HSE06 predicts that Sn on the Hf site next to C on the O site (SnHf–CO) in monoclinic HfO2 (charge +1, spin 1/2, on the O site with 3 Hf at a mean 2.08 Å, about C1 symmetry, nucleus: Hf with 6 O at 2.04 to 2.17 Å and 1 C at 2.33 Å, 2.33 Å from the atom with the most spin) (remark: this charge is never the stable one; the isotropic part lacks core polarization) has a ¹⁷⁷Hf principal hyperfine coupling constant (smallest in magnitude) of -3.56 MHz, a ¹⁷⁷Hf A-tensor eigenvalue of intermediate magnitude of -6.14 MHz and a ¹⁷⁷Hf A-tensor eigenvalue of largest magnitude of 26.1 MHz.